{"compound": "Pt2Pd4La2Si", "space_group": "C2/m, no. 12", "method": "PET-OMat-S (machine-learned potential)", "formation energy [eV atom⁻¹]": -0.9}
{"compound": "TaS2", "space_group": "R-3m", "system": "at 2 GPa", "method": "rev-vdW-DF2", "R(589 nm) [%]": 33.21, "refractive index at a wavelength of 589 nm": 1.530, "imaginary refractive index (589 nm)": 1.662, "refractive index at a wavelength of 193 nm": 2.487, "imaginary refractive index (193 nm)": 2.244}
{"compound": "IrCsF6", "space_group": "R-3m, no. 166", "system": "+0.75% [0001] uniaxial strain", "method": "DFT-r2SCAN", "net magnetic moment μ [μ_B/atom]": 0.2}
{"compound": "CuPtF6", "space_group": "R-3, no. 148", "system": "at p = 4 GPa", "method": "DFT-r2SCAN", "cell parameter a [Å]": 4.775, "volumetric mass density [g/cc]": 6.847, "average nearest-neighbor distance [Å]": 1.955}